Simulation summary

- tetragonal Zn4TaZr5 (space group #123), (110) slab, t_film = 9.4 Å: HSE06 work function 4.04 eV
- WOF3, tungsten-site tantalum in a sheet, on 1 of 4 sublattice sites: PBEsol work function 5.59 eV